DFT results

- Cl$_2$ORb$_4$ [I$\bar{4}$2d, #122]: r2SCAN+rVV10 theoretical band gap 2.22 eV
- IrO$_{12}$Y$_6$ [R$\bar{3}$, #148], temperature: 300, mass of: Y, mass: 227.0: Boltzmann equation in r2SCAN, with Y's mass set to 227 (remark: without scattering by spins) lattice thermal conductivity along b at 300 K by the Boltzmann equation in r2SCAN, with one element's mass changed 4.21 W/(m K), lattice thermal conductivity along c at 300 K by the Boltzmann equation in r2SCAN, with one element's mass changed 5.12 W/(m K)